Calculated properties

rev-vdW-DF2 gives an antiparallel-stacked HfSe2 bilayer in the AbC AcB configuration (at 1 GPa vertical pressure, sites listed from the bottom up, capitals for anions) (remark: not checked against measurements) an electrostatic potential difference (vacuum above minus vacuum below) of 91.7 mV, an interlayer shear mode frequency in the rigid-layer approximation of 14.2 1/cm, an interlayer breathing mode frequency in the rigid-layer approximation of 33.2 1/cm and a site-averaged interlayer electrostatic potential difference φ_upper − φ_lower of 76.5 mV.
HSE06-D3(BJ)//r2SCAN+rVV10 with a ωB97M-V cluster correction predicts that the etch step (*Ge)(*GeH)2GeH + H2O(g) + H2O(g) → (*GeH)2GeH(OH) + *GeH + H2O(g) (H2O breaking the Ge-Ge back bond, with a second H2O as the proton's relay) on H-Ge(110) surface with each top Ge atom singly terminated (1.36 nm² slab model) (remark: r2SCAN+rVV10 missed its lab check on barriers) has an E_act (adsorbed reactants → TS) of 2.02 eV, a TS energy relative to isolated reactants of 1.54 eV and a reverse barrier from the adsorbed products of 1.01 eV.
DFT (PBEsol) predicts that Ti-substituted ZrO2 with the tetragonal P42/nmc structure and an Ti cation fraction of 12.5% (0% biaxial strain relative to the polar phase's (001) plane, lowest-energy orientation for this phase, one Zr28Ti4O64 SQS cell) (remark: the same calculation in r2SCAN+rVV10 missed its lab check; the tetragonal cell is distorted, and is tetragonal only on average; linear only in small fields) has an average low-frequency dielectric constant at constant strain of 42.9, a static εzz at fixed strain, z along the film normal and the fourfold axis normal to z of 55.3, a lowest eigenvalue of the clamped static dielectric tensor of 20.4, a median principal value of the static relative permittivity tensor, constant strain of 50.9 and an ε_max^S (static, largest principal value) of 57.5.
r2SCAN meta-GGA predicts that Si3Ge (P-4m2) with P on 0.694% of the Si sites (2.5×10²⁰ cm⁻³) (ordered alloy, periodic array of neutral dopants, site beside 4 Si, at the undoped r2SCAN lattice, site symmetry -42m, no spin-orbit coupling) (remark: not checked against measurements; another form is close in energy, and other methods may prefer it; the sampled k-points may miss some valleys) has an EF − EC of 0.253 eV.
LAK on r2SCAN geometries predicts that InGaZnO4 (R3m) with Sn on 25% of the In sites (3.1×10²¹ cm⁻³) (crystal with Ga and Zn in separate layers, periodic array of neutral dopants, at the undoped r2SCAN lattice, no spin-orbit coupling) (remark: the same calculation in HSE06 missed its lab check) has a calculated electron-induced band gap change in the pristine host (jellium model, equal carrier density) of 0.034 eV, an upward shift of the absorption onset energy (pristine host, same electron density, uniform neutralising background) of 2.003 eV, an optical mass of the pristine host at the same free-electron density with compensating jellium of 0.644 m₀ and an unscreened plasma energy Ep of the undoped host with an equal conduction-electron density on a uniform positive background of 2.56 eV.
binary-encounter-Bethe (BEB) theory on Hartree-Fock orbitals with an ωB97M-V threshold gives gaseous MoCl5(AsH3) (name: (arsine)pentachloromolybdenum) (remark: not checked against measurements; its ionization threshold is unsure; Hartree-Fock's electronic state may differ from DFT's) an electron-impact ionisation rate coefficient for Maxwellian electrons at kT = 2 eV of 4.1e-16 m³/s, an electron-impact ionisation rate coefficient for Maxwellian electrons at kT = 3 eV of 3.9e-15 m³/s, an electron-impact ionisation rate coefficient for Maxwellian electrons at kT = 5 eV of 2.9e-14 m³/s and an electron-impact ionisation rate coefficient for Maxwellian electrons at kT = 10 eV of 1.6e-13 m³/s.
r2SCAN+rVV10 gives a single Cu adatom at a B step (with a triangular microfacet), with Ag in every second site of its edge, of Cu(111) (remark: the adatom is metastable, as it's lower once it enters or rearranges the surface; the added element's arrangement is assumed) an energy at the lower step edge relative to the terrace of -0.626 eV.
r2SCAN+rVV10 gives Ti(OiPr)4 adsorbed on hydroxylated monoclinic ZrO2(-111), with 4.5 bridging OH per nm² (coverage 0.56 per nm², intact) (remark: a bond of the surface opens) a shortest O-Zr bond length between adsorbate and surface of 2.23 Å, a shortest Ti-O bond length between adsorbate and surface of 2.06 Å, an O-H(surf)···O hydrogen bond length (shortest, H···O) of 1.65 Å, a maximum adsorption-induced Ti–O bond length change of 0.213 Å, a maximum adsorption-induced C–O bond length change of 0.032 Å and a largest change in C-C bond length on adsorption of -0.010 Å.
r2SCAN meta-GGA predicts that an unsupported Ø 1.49 nm nanowire with [111] axial orientation, made of NiAl (nickel monoaluminide) (space group #221) (wire stoichiometry Al37Ni37, 74 atoms in the 1D unit cell) (remark: not checked against measurements) has an excess energy with respect to bulk at 0 K of 0.396 eV atom⁻¹ and an effective surface energy γ_eff at 0 K (excess energy per nominal area) of 2.02 J/m2.
harmonic transition-state theory on optB88-vdW//rev-vdW-DF2 gives NH3* + O* -> NH2* + OH* on Rh (111) (remark: the same calculation in rev-vdW-DF2 missed its lab check on barriers; a lower minimum lies just before the saddle) a log₁₀(k1/s⁻¹), forward step, per site with θ = 1 for each adsorbed reactant, T = 200 °C of 2.2, a log₁₀(k1/s⁻¹), forward step, per site with θ = 1 for each adsorbed reactant, T = 300 °C of 4.0 and a log₁₀(k1/s⁻¹), forward step, per site with θ = 1 for each adsorbed reactant, T = 400 °C of 5.3.
rev-vdW-DF2//r2SCAN+rVV10 gives the reaction AlEt3 → AlEt2* + Et* (AlEt3 = triethylaluminium) at a full inhibitor layer of (dimethylamino)trimethylsilane (bound by SiMe3(NMe2) → SiC5H14N* + ½ H2; 2.0 per nm²) on clean W(110) (slab cell with a surface area of 1.48 nm²) (remark: not checked against measurements) a reaction energy to the adsorbed products, relative to the separated reactants of -1.02 eV.
DFT (PBEsol) predicts that polar o-ZrO2 with 6.25% of the cations replaced by Ge (film orientation (111), biaxial strain +1%, one Zr30Ge2O64 SQS, switching path: uniform, polar ↔ spacer layer swap) (remark: the same calculation in r2SCAN+rVV10 missed its lab check; real films switch at far lower fields) has a homogeneous-switching coercive field from the path's steepest slope, forward of 6.1 MV/cm and a backward intrinsic coercive field (maximum-slope estimate from the switching path) of 6.1 MV/cm.
r2SCAN+rVV10 predicts that the reaction Si3H8 → SiH(SiH3)2* + H* on a-Al2O3 slab with 7.2 surface OH per nm² (slab cell with a surface area of 1.11 nm²) (remark: not checked against measurements; a product has no bond to the surface, and might desorb; one patch of a glass that a learned potential made; the slab has a lower form) has a reaction energy from the separated reactants to the adsorbed products, with the surface annealed of -0.22 eV.
r2SCAN+rVV10 predicts that wurtzite Al0.75Sc0.25N doped with 16.7% Gd on the cation sites (σ = 0, single SQS configuration, Al28Sc12Gd8N48) has a cell volume normalised by the number of cation sites of 24.83 Å^3, an axial ratio c/a of 1.522 and a u_avg (wurtzite internal parameter) of 0.3972.
RPBE//r2SCAN+rVV10 predicts that the Al(111) surface carrying 29.0 adsorbed oxygen atoms per nm², with no termination before adsorption (A = 0.83 nm² per surface cell) (remark: a rebuilt layer, which a real surface needn't reach; r2SCAN+rVV10 missed its lab check on level shifts) has a φ of 2.81 eV and a work function change relative to the unmodified surface of -1.21 eV.
r2SCAN+rVV10 gives single nickel adatom on suspended monolayer TiS2 (1T polytype) without defects (remark: this method missed its lab check) a binding energy at the global-minimum site with respect to the free atom, positive if bound of 4.63 eV, a relative energy of the permeation transition state (reference: isolated atom) of -2.49 eV, a ΔE at the most stable site vs. bulk Ni of 0.22 eV and a relative energy of the pass-through transition state (zero: Ni atom in its bulk) of 2.36 eV.
a mean-field microkinetic model on r2SCAN+rVV10//rev-vdW-DF2 (worse than guessing on published processes) predicts that thermal ALD of TaSi2 on Si-terminated TaSi2(10-12) from TaCp(CO)4, then SiHCl3, then H2 (doses: 10 Pa for 2 s then 100 Pa for 10 s then 100 Pa for 10 s, with 5 s purges) (remark: this model missed its lab check; the model has no sink for the precursor's carbon, so any that stays limits growth; saturation is unsure, as dense layers rebuild the surface; no growth of TaSi2, with solid TaC favoured; that may be false, as this functional puts deposition too far uphill) has a net Si gain per ALD cycle at a substrate temperature of 300 °C of 0.00 atoms/nm², a net Ta gain per ALD cycle at a substrate temperature of 300 °C of 0.00 atoms/nm², a net Si gain per ALD cycle at a substrate temperature of 400 °C of -0.21 atoms/nm² and a net Ta gain per ALD cycle at a substrate temperature of 400 °C of -0.10 atoms/nm².
RPBE//r2SCAN+rVV10 predicts that the etch reaction LiF(s) + HCl(g) → LiCl(g) + HF(g) of bulk solid phase of LiF (space group Fm-3m) (remark: only r2SCAN+rVV10 has a lab check's verdict) has an overall reaction energy per removed atom of 2.03 eV.
CCSD(T)//ωB97X-D3(BJ) predicts that the gas-phase ion-pair formation e⁻ + c-C4H7F → C4H6F⁺ (SMILES F[C]1CCC1) + H⁻ + e⁻ (parent molecule: fluorocyclobutane) (remark: not checked against measurements) has a 0 K thermochemical threshold energy of 10.60 eV.
PBE0-D3(BJ)/SMD//B3LYP-D4 predicts that the aqueous oxidation of the Si-H bond of SiF3-H by peracetic acid (3 further explicit waters, etchant at 1 mol/L, multistep oxidation) (remark: this method missed its lab check; B3LYP-D4 and ωB97M-V disagree, so the saddle may be misplaced) has a largest free energy barrier at 25 °C measured from the reactants or any preceding minimum of 51.5 kJ mol⁻¹ and a log₁₀(k_TST/s⁻¹) per bond (25 °C, [etchant] = 1 M) of 3.8.
PBEsol (partly with r2SCAN force constants) + T-matrix and Boltzmann transport predicts that La_Zn in ZnInGaO4 (IGZO) (space group #160) (ordered host, 1×10²⁰ defects per cm³ in charge state +1, at 300 K, within the RTA, excluding free-carrier scattering) (remark: the same calculation in r2SCAN missed its lab check on dopants that give free carriers; the defect's scattering is probably a little low; the real, disordered material conducts heat much less well) has a phonon frequency at 50% cumulative lattice thermal conductivity of 1.3 THz and a mean free path below which phonons carry 50% of the heat of 80 nm.
r2SCAN meta-GGA gives an O atom (bonded to 2 In and 1 Ga; 1.84 Å from the defect) at an O vacancy holding two H (charge +2; as one H on metal and a hydroxyl; the missing O was bonded to 3 In; nearest metals In at 1.9 Å, In at 2.1 Å, In at 2.3 Å, In at 3.1 Å and Ga at 3.3 Å) in amorphous In-Ga-Zn oxide (In:Ga:Zn = 2:1:1) (remark: such values missed their lab check; a learned potential made the glass; the sign means little, as η is near 1) a ¹⁷O quadrupolar coupling constant C_Q of 3.37 MHz and an EFG tensor asymmetry of 0.93.
DFT-LDA predicts that polar orthorhombic (Pca21) HfO2 with Ba on 3.12% of the cation sites and compensating vacancies on 1.56% of the O sites ((111) film, 0% biaxial strain, one Hf31BaO63 SQS) (remark: not checked against measurements) has an average low-frequency dielectric constant at constant strain of 21.4, an out-of-plane static relative permittivity of the film, strain-clamped of 21.5, a mean electronic dielectric constant of 5.14, a static dielectric constant along the long a axis at fixed strain of 19.4, a b-axis static k value at fixed strain of 22.8 and an εcc(0) at fixed strain, c being the polar axis of 21.8.
PBEsol + Kubo-Greenwood predicts that randomly distributed Al_Mo substitutional defects in Al5Mo (space group #167) (mean over directions with stationary atoms, defect-to-lattice-site ratio 6.2:100, or 38% of the molybdenum positions) (remark: not checked against measurements) has a ρ_res of 100 uOhm cm and a ρ_res/c (c = defect concentration) of 16 μΩ cm per % of sites.
transition-state theory on r2SCAN+rVV10 (no better than guessing on published processes) gives the initial uptake of MoO2Cl2 after the inhibitor (dimethylamino)trimethylsilane (100 Pa; a full layer wherever it stays) on Mo(110) (clean) vs. a-SiO2 (4.1 OH nm⁻²) (10 Pa precursor partial pressure) (remark: this method missed its lab check on sticking probabilities; first steps on ideal surfaces, not a film's selectivity; one patch of a glass that a learned potential made; the slab has a lower form; this approach missed its lab check on selectivity; uptake on Mo(110) may be too high) a log10(R_Mo(110)/R_SiO2) for uptake at 250 °C of 12.0.
ωB97X-D3(BJ) predicts that gaseous BHBr⁺ (singlet, cation of: bromohydridoboron) has a distance between B and H of 1.175 Å, a distance between B and Br of 1.736 Å and a θ(Br–B–H) of 180 deg.
HSE06 hybrid DFT gives Cl_i in magnesium aluminium oxide spinel (remark: a lower state may be missing; not converged with the cell's size; the host's gap may be too narrow; the guest may have taken a host atom's site; this method missed its lab check) an E(1+/1-) - E_VBM of 3.59 eV and an E_CBM - E(1+/1-) of 3.59 eV.
PBE0-D3(BJ)//ωB97X-D3(BJ) predicts that loss of neutral Ru(OAc) on electron ionization of gaseous Ru(OAc)2 to leave a rearranged OAc⁺ cation and 2 free electrons (remark: not checked against measurements) has a 0 K thermochemical threshold energy of 12.30 eV.
r2SCAN+rVV10//rev-vdW-DF2 gives bond scission in adsorbed SiFI yielding SiI* + F* on the Si/Ti-terminated (131) plane of the C54 polymorph of TiSi2 (Miller indices for a < b < c) (remark: the same calculation in rev-vdW-DF2 missed its lab check) an activation barrier relative to the adsorbed reactant of 0.18 eV.
rev-vdW-DF2//r2SCAN+rVV10 predicts that EtOH adsorbed on α-cristobalite SiO2(101) with 4.9 Si-CH3 per nm² (molecular adsorption, coverage 0.61 nm⁻²) (remark: not checked against measurements) has a binding energy to the surface (negative if bound) of -0.38 eV.
r2SCAN meta-GGA gives an In atom (bonded to 6 O; 3.21 Å from the defect) at an O vacancy holding two H (charge +2; as one H on metal and a hydroxyl; the missing O was bonded to 4 In; nearest metals In at 2.1 Å, In at 2.2 Å, In at 2.3 Å, In at 2.7 Å and In at 3.6 Å) in amorphous mixed oxide of indium, gallium and zinc in the atomic proportions 4:1:1 (remark: such values missed their lab check, which had only other elements; a learned potential made the glass; includes a lasting rearrangement of the glass; the sign means little, as η is near 1) a ¹¹⁵In NMR quadrupolar coupling parameter C_Q of 162 MHz and an EFG tensor asymmetry of 0.94.
r2SCAN+rVV10 predicts that a free-standing (001) slab of polar orthorhombic (Pca21) Hf0.5Zr0.5O2 with 6 cation layers (polar axis ∥ c, alternating Hf/Zr planes, 2 HF added per face per 26 Å², +/− faces from as-cut P) (remark: not checked against measurements; the film left that phase as it relaxed, and what it became depends on the search; rough, as the bare film leaves this phase) has an E_ads per HF on the clean slab (negative if exothermic) of -2.414 eV.